aqueous cleavage of the Si-O bond of SiH(SiH3)2-OH (a cluster model of silicon) by water (helped by H3PO4), 1 M etchant, 3 more waters treated explicitly, associative channel | ωB97M-V/C-PCM//B3LYP-D4 (remark: this method missed its lab check) | free energy of activation ΔG_act (25 °C, max. rise from reactants or any prior minimum): 67.0 kJ mol⁻¹ | log10(k_Eyring/s⁻¹) per bond at 25 °C with 1 mol/L etchant: 1.0
BaTiO3 in the perovskite structure with 2 Na and 2 Nb substituting for Ba and Ti, respectively, per 8 f.u., single SQS supercell, relaxed to zero stress, Cm symmetry, pseudocubic lattice with a ≤ b ≤ c, monodomain at 0 K, strain clamped | r2SCAN+rVV10 with PBEsol's Born charges and ε∞ (remark: this method missed its lab check; the cell is polar, so this may be a frozen ferroelectric's response; its force constants are noisier than usual) | average static dielectric constant: 96.6 | a-axis static dielectric constant: 123 | static relative permittivity along the b axis: 123 | c-axis static dielectric constant: 43.5
reaction Hf(N(CH3)2)3Cp(g) + SiCl4(g) → HfSi(s) + 4 C2H4(g) + 3 HCN(g) + 4 HCl(g) | rev-vdW-DF2 (remark: this method missed its lab check, putting depositions too far uphill) | reaction energy (electronic): 11.29 eV | ΔG at 200 °C with each gas at 1 bar: 3.84 eV | ΔG at 300 °C with each gas at 1 bar: 2.48 eV | ΔG at 400 °C with each gas at 1 bar: 1.12 eV
one additional C atom incorporated in an amorphous Ta75Si25 matrix, one periodic cell, energetically preferred site, d(Ta) = 2.15, 2.16, 2.17, 2.18, 2.28, 2.36 Å | r2SCAN meta-GGA (remark: a most stable site has a host atom moved to another place, and a lower one may have been missed; a learned potential made the glass) | frequency of the lowest of three localized C vibrations with the host held fixed: 475 cm^-1 | median of the three carbon vibration frequencies in the frozen-host approximation: 636 cm^-1 | C vib. freq. (highest of 3, fixed host): 669 cm^-1
zircon-type hafnium silicate, La–F defect pair (La(Hf)–F(O)), charge -1, spin 1/2, about Cs symmetry, nucleus: F with 1 Si at 1.85 Å, 1 Hf at 2.37 Å and 1 La at 2.42 Å, part of the defect, 1.85 Å from the atom with the most spin | PBEsol on HSE06 geometries (remark: this charge is never the stable one) | spin density integrated over the atom's Voronoi cell: 0.000 electrons
parallel-plate capacitor of wurtzite-type Al0.86Sc0.14N(0001) with both Al(111) plates grounded, MFM stack with abrupt interfaces, single-domain FE of 8 cation layers, lower-fraction cation in ordered zigzag chains, FCC aluminum strained to the FE lattice | r2SCAN+rVV10 (remark: the same calculation in HSE06 missed its lab check; an electrode reconstructed) | n-type Schottky barrier with polarisation pointing away from the interface: 1.31 eV | electron Schottky barrier height with polarization pointing toward the interface: 1.57 eV | depth of the valence-band maximum below the electrode Fermi level (P away from the interface): 2.62 eV | depth of the valence-band maximum below the electrode Fermi level (P toward the interface): 2.37 eV
ruthenium dioxide (P4_2/mnm, No. 136), interstitial N (N(i)) diffusion, at the energy minimum N displaces one O atom and sits on its lattice site | r2SCAN meta-GGA (remark: not checked against measurements; run without spin, though r2SCAN would give the crystal moments) | migration energy for three-dimensional diffusion excluding zero-point energy: 1.38 eV | ZPE-corrected migration barrier for 3D diffusion: 1.34 eV
zinc-blende gallium antimonide (F-43m, No. 216), K incorporated on the Ga sublattice | r2SCAN+rVV10 | Bader charge on K for defect charge state q = 0: 0.71 e | Bader charge on K for defect charge state q = -1: 0.71 e | Bader charge on K for defect charge state q = -2: 0.70 e
wurtzite GaN(0001) film sandwiched between V-terminated VN(111) electrodes under short-circuit conditions, 8 cation planes across the film, misfit taken up by straining the rock-salt VN, single-domain configuration | PBEsol on r2SCAN+rVV10 geometries (remark: the same calculation in r2SCAN+rVV10 missed its lab check; an interface reacted; carriers spilled into the film in r2SCAN+rVV10, so barriers and fields reflect a pinned band edge, not the interface; includes any change in the interface's bonding) | electron barrier change ΔΦ_n upon polarization switching (away from the electrode minus toward it): -1.99 eV
HfZrO4 (P21), Rh on Zr's site, an ordered alloy | G₀W₀@r2SCAN + r2SCAN relaxation energies (remark: less sure for a partly filled d or f shell; an unsure finite-size correction; the host's gap may be too narrow; not converged with the cell's size; not checked against measurements) | transition level (-5/-3) above E_v: 5.00 eV
the reaction HCOOH* → COOH* + H* on Ru(10-15) precovered with 1.2 chd per nm², 1.69 nm² cell, chd: 1,3-cyclohexadiene | harmonic transition-state theory on optB88-vdW//rev-vdW-DF2 (remark: the same calculation in rev-vdW-DF2 missed its lab check on clean surfaces' barriers; any barrier to entering the layer is left out; the saddle is mainly another motion than the bond's breaking) | log10 of the reactive uptake coefficient at 300 °C, excluding site blocking by the layer: 0.0
Cl-covered Ge(001)-2×1, reaction PH3(g) + Cl* → PH2* + HCl(g) (exchange with a surface group; the two bonds swap partners) at a surface Sn atom next to Ge, periodic surface cell, 2.56 nm² | transition-state theory on rev-vdW-DF2//r2SCAN+rVV10 (remark: not checked against measurements) | log10 of the reaction rate per free site in s⁻¹ from the gas at 1 Torr and 300 °C: -2.1 | log10 of the reaction rate per free site in s⁻¹ from the gas at 1 Torr and 400 °C: -1.5 | log10 of the reaction rate per free site in s⁻¹ from the gas at 1 Torr and 500 °C: -1.0 | log10 of the rate coefficient in s⁻¹ for crossing the barrier out of the adsorbed state at 300 °C: 7.0